Within r²SCAN, AcS3 in #176 is found to have an energy of formation of -0.9 eV per atom.